Relaxed structures from a DFT study of these cases, among others:
- the reaction HfCl* + F* + HCl(g) → HfCl2* + HF(g) at a top Hf atom (originally bonded to 6 F) on HfF4(-111)
- the reaction HfCl2* + 2 F* → Hf vacancy + HfF2Cl2(g) at a top Hf atom (originally bonded to 6 F) on HfF4(-111)
- the reaction Hf* + 4 F* → Hf vacancy + HfF4(g) at a top Hf atom (originally bonded to 6 F) on HfF4(-111)
- the reaction Hf* + 4 F* + 2 HCl(g) → Hf vacancy + HfF2Cl2(g) + 2 HF(g) at a top Hf atom (originally bonded to 6 F) on HfF4(-111)
- the etch reaction HfF4(s) + 2 HCl(g) → HfF2Cl2(g) + 2 HF(g) of bulk HfF4 (C2/c)
- the reaction HfCl* + F* + SiCl4(g) → HfCl2* + SiFCl3(g) at a top Hf atom (originally bonded to 6 F) on HfF4(-111)
- the reaction Hf* + 4 F* + 2 SiCl4(g) → Hf vacancy + HfF2Cl2(g) + 2 SiFCl3(g) at a top Hf atom (originally bonded to 6 F) on HfF4(-111)
- a top Hf atom (originally bonded to 6 F) carrying 1 Cl (the surface has 1 F fewer) on HfF4(-111)

They can include metastable forms and reference structures, such as a clean host or a free molecule. Learned potentials proposed many of the starting structures, and made any amorphous part.

A slab (Cl2F154Hf39), relaxed in r2SCAN+rVV10 with the first 69 atoms held:
195
Lattice="12.5099 0 0 -5.5877 14.193 0 0 0 35" pbc="T T F"
F 2.806 2.562 6
F 9.289 7.303 6.003
F 3.25 12.025 6.001
F 7.399 2.317 6.46
F 1.357 7.042 6.458
F 7.832 11.774 6.458
F 9.179 4.508 6.99
F 3.135 9.234 7.002
F -2.896 13.965 7
Hf 2.873 1.562 7.592
Hf 9.352 6.297 7.591
Hf 3.318 11.026 7.593
F 4.962 1.694 7.654
F -1.068 6.424 7.657
F 5.406 11.157 7.656
F 10.967 2.08 7.878
F 4.935 6.812 7.878
F -1.099 11.543 7.879
F 0.926 1.595 8.066
F 7.404 6.326 8.066
F 1.37 11.058 8.068
Hf 6.797 2.468 8.224
Hf 0.766 7.2 8.225
Hf 7.242 11.93 8.226
F 5.95 4.295 8.403
F -0.084 9.026 8.404
F 6.392 13.757 8.407
F 2.838 3.26 8.813
F 9.318 7.992 8.816
F 3.283 12.723 8.813
F 7.476 0.687 8.967
F 1.449 5.42 8.967
F 7.925 10.15 8.967
F 8.323 3.148 9.326
F 2.291 7.88 9.329
F -3.742 12.61 9.329
F 3.163 0.768 9.55
Hf 11.789 1.54 9.489
F 9.638 5.498 9.549
Hf 5.758 6.271 9.489
Hf -0.275 11.001 9.49
F 3.607 10.232 9.551
F 9.937 0.584 9.859
F 3.909 5.311 9.859
F -2.126 10.045 9.86
F 5.786 2.323 10.029
F 0.604 3.093 10.028
F -0.245 7.053 10.029
F 7.082 7.824 10.027
F 6.231 11.78 10.029
F 1.05 12.554 10.03
F 10.603 3.17 10.136
F 4.571 7.9 10.135
F -1.461 12.632 10.136
F 0.861 0.434 10.394
F 7.336 5.162 10.395
F 1.303 9.893 10.395
Hf 2.266 4.192 10.596
Hf 8.743 8.924 10.597
Hf 2.71 13.655 10.597
F 3.833 2.986 11.087
Hf 9.09 4.203 11.057
F -2.197 7.72 11.088
Hf 3.058 8.934 11.057
F 4.281 12.452 11.087
Hf -2.975 13.665 11.057
F 6.87 0.623 11.476
F 0.838 5.354 11.476
F 7.316 10.086 11.477
F 11.543 1.486 11.616
F 5.512 6.22 11.616
F -0.522 10.948 11.618
F 4.4 0.501 11.7
F -1.633 5.233 11.698
F 4.844 9.964 11.699
F 7.499 3.022 11.784
F 1.466 7.755 11.785
F -4.568 12.487 11.784
Hf 5.532 2.191 12.04
Hf -0.5 6.922 12.04
Hf 5.977 11.654 12.041
F 9.229 0.401 12.24
F 3.197 5.132 12.237
F -2.836 9.863 12.241
F 1.705 3.047 12.298
F 8.183 7.775 12.295
F 2.15 12.509 12.297
F 9.873 3.011 12.584
F 3.839 7.743 12.584
F 2.522 10.079 12.65
F -2.194 12.473 12.584
F 2.078 0.615 12.652
F 8.555 5.346 12.65
F 5.466 4.086 12.848
F -0.567 8.815 12.855
F 5.91 13.547 12.854
F 3.925 2.246 13.425
F -2.107 6.974 13.425
F 4.37 11.706 13.424
Hf 10.635 1.263 13.453
Hf 4.603 5.992 13.451
Hf -1.431 10.724 13.454
F 0.117 1.552 13.842
F 6.301 1.585 13.818
F 0.271 6.314 13.816
F 6.595 6.283 13.842
F 0.562 11.011 13.844
F 6.751 11.047 13.815
Hf 2.057 2.109 14.177
Hf 8.534 6.842 14.175
Hf 2.5 11.573 14.175
F 8.717 1.537 14.317
F 2.687 6.266 14.315
F -3.345 11.001 14.32
F 1.404 4.04 14.52
F 7.895 8.775 14.511
F 1.846 13.503 14.515
F 10.742 2.78 14.937
F 4.71 7.506 14.937
F -1.32 12.242 14.938
F 2.692 0.234 14.994
F 9.166 4.966 14.992
F 3.133 9.696 14.991
F 10.75 0.115 15.17
F 4.719 4.84 15.164
F -1.319 9.575 15.171
Hf 7.215 1.142 15.64
Hf 1.185 5.873 15.639
Hf 7.661 10.604 15.64
F 3.466 2.509 15.738
F -2.57 7.239 15.739
F 3.911 11.969 15.736
F 5.326 0.177 15.776
F -0.709 4.91 15.771
F 5.776 9.632 15.752
F 1.034 2.085 16.009
F 7.507 6.83 16.009
F 1.481 11.548 16.01
F 6.021 2.73 16.105
F -0.015 7.457 16.101
F 6.465 12.19 16.099
F 8.695 0.011 16.446
F 2.671 4.75 16.449
F 8.613 2.585 16.545
Hf 10.106 3.959 16.515
F 2.578 7.319 16.539
Hf 4.077 8.69 16.509
F -3.371 9.477 16.46
F -3.453 12.045 16.548
Hf -1.958 13.418 16.519
Hf 4.383 3.823 17.119
Hf -1.648 8.552 17.118
Hf 4.827 13.285 17.115
F 12.147 0.202 17.346
F 6.111 4.943 17.339
F 0.089 9.662 17.339
F 11.396 2.604 17.433
F 5.354 7.338 17.439
F -0.669 12.063 17.436
F 2.104 0.236 17.467
F 8.579 4.974 17.461
F 2.557 9.697 17.474
F 6.878 0.886 17.637
F 0.842 5.608 17.633
F 7.303 10.339 17.635
F 4.375 0.177 18.141
Hf 0.787 1.804 18.063
F 2.606 2.712 18.082
F -1.661 4.908 18.14
Hf 7.263 6.543 18.062
F 9.087 7.444 18.087
F 4.842 9.666 18.107
Hf 1.234 11.266 18.064
F 3.052 12.174 18.082
F 9.976 0.246 18.558
F 5.186 2.582 18.625
F 3.946 4.971 18.567
F -0.843 7.311 18.622
F -2.071 9.707 18.563
F 5.629 12.046 18.615
F 0.417 3.583 19.218
F 6.892 8.33 19.206
F 0.864 13.047 19.217
Hf 5.899 0.829 19.477
Hf -0.136 5.557 19.475
Hf 6.334 10.3 19.473
F 0.746 0.931 19.72
F 7.21 5.663 19.714
F 1.182 10.393 19.721
F 7.387 1.551 20.364
F 1.355 6.28 20.357
Cl -4.349 11.211 20.549
F 4.661 0.618 20.877
F -1.372 5.352 20.877
Cl 4.789 10.045 21.176

A slab (Cl2F154Hf39), relaxed in r2SCAN+rVV10 with the first 69 atoms held:
195
Lattice="12.5099 0 0 -5.5877 14.193 0 0 0 35" pbc="T T F"
F 2.806 2.562 6
F 9.289 7.303 6.003
F 3.25 12.025 6.001
F 7.399 2.317 6.46
F 1.357 7.042 6.458
F 7.832 11.774 6.458
F 9.179 4.508 6.99
F 3.135 9.234 7.002
F -2.896 13.965 7
Hf 2.873 1.562 7.592
Hf 9.352 6.297 7.591
Hf 3.318 11.026 7.593
F 4.962 1.694 7.654
F -1.068 6.424 7.657
F 5.406 11.157 7.656
F 10.967 2.08 7.878
F 4.935 6.812 7.878
F -1.099 11.543 7.879
F 0.926 1.595 8.066
F 7.404 6.326 8.066
F 1.37 11.058 8.068
Hf 6.797 2.468 8.224
Hf 0.766 7.2 8.225
Hf 7.242 11.93 8.226
F 5.95 4.295 8.403
F -0.084 9.026 8.404
F 6.392 13.757 8.407
F 2.838 3.26 8.813
F 9.318 7.992 8.816
F 3.283 12.723 8.813
F 7.476 0.687 8.967
F 1.449 5.42 8.967
F 7.925 10.15 8.967
F 8.323 3.148 9.326
F 2.291 7.88 9.329
F -3.742 12.61 9.329
F 3.163 0.768 9.55
Hf 11.789 1.54 9.489
F 9.638 5.498 9.549
Hf 5.758 6.271 9.489
Hf -0.275 11.001 9.49
F 3.607 10.232 9.551
F 9.937 0.584 9.859
F 3.909 5.311 9.859
F -2.126 10.045 9.86
F 5.786 2.323 10.029
F 0.604 3.093 10.028
F -0.245 7.053 10.029
F 7.082 7.824 10.027
F 6.231 11.78 10.029
F 1.05 12.554 10.03
F 10.603 3.17 10.136
F 4.571 7.9 10.135
F -1.461 12.632 10.136
F 0.861 0.434 10.394
F 7.336 5.162 10.395
F 1.303 9.893 10.395
Hf 2.266 4.192 10.596
Hf 8.743 8.924 10.597
Hf 2.71 13.655 10.597
F 3.833 2.986 11.087
Hf 9.09 4.203 11.057
F -2.197 7.72 11.088
Hf 3.058 8.934 11.057
F 4.281 12.452 11.087
Hf -2.975 13.665 11.057
F 6.87 0.623 11.476
F 0.838 5.354 11.476
F 7.316 10.086 11.477
F 11.551 1.49 11.612
F 5.511 6.225 11.617
F -0.525 10.948 11.62
F 4.399 0.501 11.7
F -1.633 5.233 11.699
F 4.842 9.964 11.695
F 7.505 3.019 11.782
F 1.471 7.752 11.785
F -4.57 12.489 11.786
Hf 5.53 2.196 12.035
Hf -0.499 6.922 12.042
Hf 5.979 11.649 12.047
F 9.231 0.402 12.23
F 3.196 5.137 12.245
F -2.839 9.865 12.243
F 1.702 3.04 12.287
F 8.183 7.785 12.307
F 2.157 12.492 12.289
F 2.083 0.616 12.649
F 9.877 3.014 12.58
F 8.552 5.349 12.648
F 3.852 7.755 12.596
F -2.201 12.469 12.587
F 2.523 10.058 12.67
F 5.472 4.09 12.834
F -0.568 8.815 12.858
F 5.905 13.547 12.854
Hf 10.637 1.266 13.433
F 3.925 2.253 13.425
F -2.106 6.977 13.423
F 4.37 11.7 13.423
Hf 4.603 6.004 13.456
Hf -1.436 10.724 13.457
F 0.122 1.536 13.841
F 6.298 1.582 13.805
F 0.27 6.309 13.817
F 6.594 6.282 13.847
F 0.558 11.004 13.848
F 6.751 11.031 13.825
Hf 2.057 2.112 14.172
Hf 8.538 6.839 14.181
Hf 2.501 11.559 14.18
F 8.717 1.527 14.296
F 2.686 6.307 14.323
F -3.352 10.984 14.341
F 1.439 4.053 14.493
F 1.824 13.488 14.489
F 7.878 8.76 14.551
F 10.765 2.769 14.916
F -1.328 12.24 14.938
F 2.674 0.226 14.994
F 9.218 4.965 14.971
F 4.726 7.496 14.988
F 3.162 9.692 15.032
F 4.672 4.812 15.131
F 10.747 0.131 15.161
F -1.327 9.579 15.18
Hf 7.204 1.14 15.619
Hf 1.199 5.883 15.64
F 3.465 2.479 15.743
F -2.556 7.25 15.737
Hf 7.656 10.603 15.675
F 3.918 11.98 15.728
F 5.319 0.174 15.761
F -0.667 4.889 15.767
F 5.769 9.655 15.794
F 1.037 2.117 16.007
F 7.536 6.766 16.015
F 1.486 11.537 16.012
F 6.013 2.723 16.086
F 0.005 7.469 16.095
F 6.481 12.206 16.087
F 3.067 14.179 16.404
F 8.636 2.558 16.51
Hf 10.135 3.937 16.493
F 2.651 4.725 16.455
F -3.383 9.472 16.496
Hf -1.962 13.419 16.516
F 2.622 7.311 16.583
Hf 4.107 8.697 16.57
F -3.45 12.038 16.572
Hf 4.375 3.804 17.106
Hf -1.639 8.558 17.117
Hf 4.819 13.347 17.063
F 6.095 4.931 17.237
F 12.163 0.224 17.315
F 0.09 9.67 17.339
F 11.41 2.604 17.432
F 8.591 4.898 17.42
F -0.668 12.069 17.432
F 2.107 0.245 17.469
F 5.465 7.384 17.487
F 2.577 9.71 17.504
F 6.875 0.892 17.624
F 0.856 5.645 17.639
F 7.278 10.335 17.692
F 4.378 0.19 18.125
Hf 0.797 1.81 18.062
F 2.624 2.711 18.094
F -1.651 4.92 18.111
Hf 7.291 6.424 18.063
F 9.075 7.385 18.079
Hf 1.237 11.279 18.07
F 3.032 12.212 18.078
F 4.857 9.664 18.208
F 9.954 0.356 18.463
F 3.978 4.992 18.537
F 5.591 12.159 18.546
F 5.203 2.596 18.616
F -0.842 7.319 18.616
F -2.077 9.682 18.582
F 0.423 3.596 19.206
F 0.845 13.051 19.223
Hf 5.901 0.836 19.468
Hf -0.137 5.566 19.468
Hf 6.303 10.52 19.548
F 7.248 5.332 19.591
F 0.722 0.941 19.718
F 1.172 10.394 19.719
Cl 6.926 8.172 19.992
F 7.399 1.512 20.371
F 1.353 6.268 20.368
Cl -4.418 11.615 20.524
F 4.64 0.657 20.852
F -1.392 5.392 20.857
F 4.961 10.613 20.852

A slab (Cl2F154Hf39), relaxed in r2SCAN+rVV10 with the first 69 atoms held:
195
Lattice="12.5099 0 0 -5.5877 14.193 0 0 0 35" pbc="T T F"
F 2.806 2.562 6
F 9.289 7.303 6.003
F 3.25 12.025 6.001
F 7.399 2.317 6.46
F 1.357 7.042 6.458
F 7.832 11.774 6.458
F 9.179 4.508 6.99
F 3.135 9.234 7.002
F -2.896 13.965 7
Hf 2.873 1.562 7.592
Hf 9.352 6.297 7.591
Hf 3.318 11.026 7.593
F 4.962 1.694 7.654
F -1.068 6.424 7.657
F 5.406 11.157 7.656
F 10.967 2.08 7.878
F 4.935 6.812 7.878
F -1.099 11.543 7.879
F 0.926 1.595 8.066
F 7.404 6.326 8.066
F 1.37 11.058 8.068
Hf 6.797 2.468 8.224
Hf 0.766 7.2 8.225
Hf 7.242 11.93 8.226
F 5.95 4.295 8.403
F -0.084 9.026 8.404
F 6.392 13.757 8.407
F 2.838 3.26 8.813
F 9.318 7.992 8.816
F 3.283 12.723 8.813
F 7.476 0.687 8.967
F 1.449 5.42 8.967
F 7.925 10.15 8.967
F 8.323 3.148 9.326
F 2.291 7.88 9.329
F -3.742 12.61 9.329
F 3.163 0.768 9.55
Hf 11.789 1.54 9.489
F 9.638 5.498 9.549
Hf 5.758 6.271 9.489
Hf -0.275 11.001 9.49
F 3.607 10.232 9.551
F 9.937 0.584 9.859
F 3.909 5.311 9.859
F -2.126 10.045 9.86
F 5.786 2.323 10.029
F 0.604 3.093 10.028
F -0.245 7.053 10.029
F 7.082 7.824 10.027
F 6.231 11.78 10.029
F 1.05 12.554 10.03
F 10.603 3.17 10.136
F 4.571 7.9 10.135
F -1.461 12.632 10.136
F 0.861 0.434 10.394
F 7.336 5.162 10.395
F 1.303 9.893 10.395
Hf 2.266 4.192 10.596
Hf 8.743 8.924 10.597
Hf 2.71 13.655 10.597
F 3.833 2.986 11.087
Hf 9.09 4.203 11.057
F -2.197 7.72 11.088
Hf 3.058 8.934 11.057
F 4.281 12.452 11.087
Hf -2.975 13.665 11.057
F 6.87 0.623 11.476
F 0.838 5.354 11.476
F 7.316 10.086 11.477
F 11.551 1.49 11.615
F 5.51 6.219 11.616
F -0.528 10.944 11.623
F 4.399 0.499 11.699
F -1.631 5.229 11.694
F 4.847 9.961 11.698
F 7.5 3.022 11.783
F 1.463 7.757 11.784
F -4.573 12.489 11.786
Hf 5.528 2.196 12.033
Hf -0.499 6.922 12.04
Hf 5.98 11.648 12.05
F 9.23 0.398 12.23
F 3.196 5.131 12.244
F -2.842 9.864 12.245
F 1.7 3.037 12.287
F 8.181 7.784 12.3
F 2.156 12.483 12.278
F 9.873 3.009 12.58
F 8.553 5.347 12.648
F 3.841 7.743 12.582
F -2.205 12.464 12.588
F 2.081 0.612 12.651
F 2.523 10.057 12.669
F 5.467 4.087 12.849
F -0.576 8.813 12.869
F 5.903 13.548 12.858
Hf 10.635 1.26 13.437
F 3.922 2.248 13.42
F -2.106 6.965 13.413
F 4.368 11.697 13.415
Hf 4.603 6.001 13.456
Hf -1.439 10.72 13.463
F 0.12 1.527 13.847
F 6.292 1.586 13.804
F 0.276 6.318 13.815
F 6.594 6.29 13.839
F 0.556 10.997 13.855
F 6.751 11.086 13.862
Hf 2.056 2.111 14.171
Hf 8.538 6.848 14.171
Hf 2.499 11.565 14.175
F 8.714 1.518 14.292
F 2.69 6.286 14.322
F -3.353 10.975 14.355
F 1.427 4.048 14.494
F 7.876 8.77 14.54
F 1.795 13.487 14.458
F 10.76 2.766 14.915
F 4.715 7.519 14.947
F -1.331 12.241 14.941
F 2.68 0.229 15
F 9.203 4.97 14.981
F 3.16 9.702 15.032
F 10.733 0.118 15.172
F 4.705 4.842 15.161
F -1.325 9.586 15.198
Hf 7.199 1.141 15.612
Hf 1.192 5.879 15.639
F 3.467 2.493 15.733
F -2.559 7.266 15.711
Hf 7.655 10.602 15.701
F 3.922 11.985 15.715
F 5.315 0.178 15.765
F -0.682 4.894 15.752
F 5.795 9.629 15.806
F 1.043 2.114 16.004
F 7.533 6.771 16.002
F 1.492 11.552 16.012
F 6.008 2.725 16.084
F -0.008 7.462 16.099
F 6.422 12.164 16.219
F 2.656 4.732 16.447
F 3.024 14.129 16.374
F 8.635 2.549 16.499
Hf 10.129 3.938 16.492
F -3.395 9.456 16.5
Hf -1.958 13.419 16.52
F 2.593 7.325 16.563
Hf 4.106 8.683 16.561
F -3.463 12.046 16.568
Hf 4.374 3.809 17.111
Hf -1.638 8.544 17.122
Hf 4.788 13.352 17.085
F 12.146 0.243 17.298
F 6.118 4.894 17.311
F 11.428 2.63 17.421
F 8.585 4.88 17.447
F 5.384 7.299 17.426
F 0.111 9.662 17.357
F -0.664 12.063 17.432
F 2.106 0.238 17.475
F 2.601 9.726 17.513
F 6.882 0.914 17.622
F 0.847 5.625 17.633
F 7.311 10.35 17.733
Hf 7.299 6.442 18.045
F 4.387 0.182 18.131
Hf 0.794 1.81 18.056
F 2.624 2.709 18.084
F -1.653 4.939 18.098
F 9.137 7.359 18.06
Hf 1.248 11.277 18.061
F 3.077 12.219 18.065
F 4.898 9.624 18.191
F 9.893 0.509 18.339
F 3.955 4.986 18.542
F 5.194 2.593 18.628
F -0.813 7.331 18.633
F -2.062 9.708 18.558
F 0.423 3.588 19.212
F 6.961 8.14 19.193
F 0.883 13.062 19.192
Cl 5.725 12.405 19.324
Hf 5.916 0.842 19.465
Hf -0.14 5.558 19.469
Hf 6.452 10.074 19.633
F 0.724 0.941 19.714
F 7.252 5.524 19.68
F 1.206 10.441 19.737
F 7.408 1.537 20.366
F 1.35 6.257 20.369
F -1.402 5.342 20.846
F 4.669 0.624 20.856
F 5.174 9.605 20.92
Cl 8.309 10.567 20.912
